At the r2SCAN+rVV10 level, S-site Br in free-standing 2H-MoS$_{2}$ single layer (remark: a lower bound, as the guest's own compounds aren't counted; not checked against measurements) shows a neutral defect formation energy under Mo-rich conditions, with μ_Br referenced to solid Br of 0.33 eV and a neutral defect formation energy under S-rich conditions, with μ_Br referenced to solid Br of 1.72 eV.
At the rev-vdW-DF2 level, W-site Ag in free-standing 2H-WSe$_{2}$ single layer (remark: not checked against measurements) shows an E$_{f}$ (q = 0, fcc Ag and bcc W references) of 5.26 eV.